DFT results

With HSE06 ΔSCF on r2SCAN+rVV10 geometries, we obtain for an F atom (in F4Mo; bonded to Mo, and to Al of the surface; F-Mo 2.17 Å, F-surface Al 1.79 Å; one of 2 alike) of reacted MoF6 (split into F4Mo (on Al and N) and 2 × F (on Al)) on bare (10-10) face of AlN (adsorbed at an areal density of 1.08/nm²) (remark: its lab check passed, but had no case like this; other products may be lower; less sure, as electrons probably drifted into a level that the hole pulls down) a F 1s core ionization energy (relative to the vacuum level of the surface with no adsorbate, calibrated using one experimental peak) of 690.64 eV.

With optB88-vdW//rev-vdW-DF2, we obtain for RhCl adsorbed on Rh(211) precovered with 3.7 P per nm² (1.07 nm² cell) (remark: the same calculation in rev-vdW-DF2 missed its lab check on clean surfaces) an E$_f$ [reference phases: Rh(s), HCl(g), H$_2$(g)] of -0.79 eV and an adsorption energy relative to that on the clean surface (positive = destabilized) of 0.41 eV.

Calculations on one impact of a neutral 50 eV Ar atom on fluorinated monoclinic HfO2(-111), with 18.3 F per nm² (incident at 75° from the normal, on a line that passes 0.66 Å from F 1.8 Å above the top and 1.29 Å from F 1.0 Å above the top, slab at 0 K, depths below the host's highest atom, negative above it) with r2SCAN molecular dynamics (remark: one trajectory, not a mean) yield a projectile depth at 26 fs of -3.69 Å, a projectile depth at 30.1 fs of -3.54 Å, a projectile depth at 46.9 fs of -2.98 Å, a projectile depth at 54.7 fs of -2.83 Å, a projectile depth at 61.7 fs of -2.96 Å and a projectile depth at 77.5 fs of -3.48 Å.

With TASK on r2SCAN geometries, we obtain for F-43m InP with [Sc_In] = 1.2×10²¹ cm⁻³ (6.25% of In sites) (periodic doping, neutral charge state, lattice vectors held at pristine r2SCAN+rVV10 values, SOC off) (remark: not checked against measurements) a mean energy of the lowest Sc d resonance in the conduction band relative to the VBM of 2.84 eV, an onset of the lowest Sc d-derived states in the conduction band above the valence band maximum of 2.43 eV, a top of the lowest scandium d level in the conduction band relative to the valence band maximum of 3.87 eV, a filling of the lowest scandium d level in the conduction band of 0.0 % and a Sc character of the lowest Sc d-derived conduction-band level of 52 %.